Formula	Symmetry	Functional	Theoretical smallest direct gap [eV]
Sn2PtS3Se3	P3m1	TPSSh	1.818
SiGe	P$\bar{4}$m2	DFT (PBEsol)	0.397
HgZn$_6$Te$_7$	R3m	r2SCAN meta-GGA	0.940
In$_4$PSb$_3$	I$\bar{4}$2m	CAM-B3LYP	2.396